| crystal | symmetry | case | functional | remark | specific surface energy [J/m²] |
|---|---|---|---|---|---|
| Ca3CuNi4(SO4)8 | P-1 | (01-1) surface | r²SCAN+U | - | 0.5 |
| Mo₅Cr₄ | I4/mmm, tetragonal | (301) surface, NM calculation | DFT (LDA) | - | 3.2 |
| Sn₃(P₂O₇)₂ | P2₁/c, monoclinic | (101̄) surface | DFT (r2SCAN) | - | 0.3 |
| Y₂InSe | Cmcm, orthorhombic | (010) surface | r²SCAN+rVV10 | - | 0.8 |
| Lu₂ScNi₉ | R3m, rhombohedral | (101̄1) surface | DFT (r2SCAN) | - | 2.1 |
| Mo7Cr | R-3m | (0001) surface | DFT (r2SCAN) | - | 3.1 |
| Sm₅Ir₃ | P4/ncc, tetragonal | (201) surface | DFT (r2SCAN) | - | 1.2 |
| La₂CCl | R3̄m, rhombohedral | (0001) surface | DFT (r2SCAN) | - | 0.6 |
| FeVSbO₆ | P4₂nm, tetragonal | (110) surface | r²SCAN+U+rVV10 | - | 1.2 |
| Na₂Zn₂Se₃ | C2/c, monoclinic | (201̄) surface | r²SCAN+rVV10 | - | 0.4 |
| ScVO₄ | Cmcm, orthorhombic | (010) surface | r²SCAN+U | - | 0.8 |
| BaCu₃Al₂ | Cmmm, orthorhombic | (100) surface | DFT (r2SCAN) | perhaps lowered by a distortion | 0.7 |
| Fe₃Co₇ | P4/mmm, tetragonal | (111) surface | DFT (r2SCAN) | - | 2.7 |
| ZrGeTe₄ | Cmc2₁, orthorhombic | (041) surface | r²SCAN+rVV10 | - | 0.3 |
| HfZnAl | Imma, orthorhombic | (211) surface | DFT (PBEsol) | - | 2.0 |
| Sn3Se4 | R-3m | (0001) surface | DFT (r2SCAN) | - | 0.1 |
| MgZnSe₂ | P4̄m2, tetragonal | (001) surface | r²SCAN+rVV10 | - | 0.7 |
| ScCoSn | Pnma, orthorhombic | (210) surface | DFT (r2SCAN) | - | 1.4 |
| ThSc₃Sb₄ | Cmmm, orthorhombic | (010) surface | r²SCAN+rVV10 | - | 0.8 |
| ZrPdGa₂ | Cmcm, orthorhombic | (010) surface | DFT (r2SCAN) | - | 1.2 |
| Al₂SbP | P4̄m2, tetragonal | (112) surface | DFT (r2SCAN) | - | 0.7 |
| Ti₃Si₄ | Cmcm, orthorhombic | (001) surface | DFT (r2SCAN) | - | 1.2 |
| Li₄Ca₃Si₂N₆ | C2/m, monoclinic | (100) surface | DFT (r2SCAN) | - | 1.3 |
| layered antiperovskite Na₄OI₂ | - | (001) surface | DFT (r2SCAN) | - | 0.1 |
| Fe₁₂Rh | R3̄, rhombohedral | (145̄0) surface | DFT (r2SCAN) | - | 2.5 |
| Ba₆RhAu₃ | P2₁/c, monoclinic | (103̄) surface | DFT (r2SCAN) | - | 0.4 |
| AgGaTeSe | Cc, monoclinic | (010) surface | r²SCAN+rVV10 | - | 0.4 |
| Sm₂Rh₃Ge | R3̄m, rhombohedral | (202̄5) surface | DFT (r2SCAN) | - | 1.5 |
| MnFe₆Co₅ | Cmmm, orthorhombic | (021) surface | DFT (r2SCAN) | - | 2.7 |
| AlSb(BO₃)₂ | C2, monoclinic | (101̄) surface | DFT (r2SCAN) | perhaps lowered by a distortion | 0.9 |
| Ag₈Zn₃CoSc₄F₂₈ | P1̄, triclinic | (101) surface | DFT (r2SCAN) | - | 0.5 |
| PbS₃ | P2₁/m, monoclinic | (100) surface | r²SCAN+rVV10 | - | 0.2 |